crystal & symmetry & theory & computed onset energy in excess of the band gap E$_g$ [eV] & photon energy at which the direct absorption coefficient reaches 10 μm⁻¹ [eV] & direct absorption coefficient at 589 nm [per μm] & maximum theoretical PV efficiency for a 0.5-micrometer-thick absorber (direct absorption only) [%] \\
\hline
Mo1 O6 Sc1 W1 & P$\bar{3}$1c, no. 163 & r²SCAN+U shifted to the HSE06 gap & 0.11 & 2.47 & 0.00 & 16.7 \\
Pb3SnTe4 & Pmn21 & r²SCAN+rVV10 shifted to the HSE06 gap & 0.07 & 1.48 & 34 & 30.5 \\
I5 Mn1 Rb2 & I4mm, no. 107 & r²SCAN+U+rVV10 shifted to the HSE06 gap & 0.03 & 0.59 & 3.6 & 9.9 \\
Ag1 Br2 Cl6 & C2/c, no. 15 & r²SCAN+rVV10 shifted to the HSE06 gap & 0.05 & 1.47 & 4.4 & 29.4 \\
Br1 I2 Pu1 & Immm, no. 71 & r²SCAN+rVV10 shifted to the HSE06 gap & 0.81 & 3.28 & 0.00 & 2.7 \\
Tl2USnS4 & P2/m & r²SCAN+rVV10 shifted to the HSE06 gap & 0.62 & 2.33 & 3.8 & 15.4 \\
Cl8 Fe3 & C2/m, no. 12 & r²SCAN+U+rVV10 shifted to the HSE06 gap & 0.02 & 2.65 & 0.00 & 8.0 \\
Na3 Sc2 Te6 Y1 & C2/m, no. 12 & r²SCAN+rVV10 shifted to the HSE06 gap & 0.78 & 2.46 & 0.00 & 9.6 \\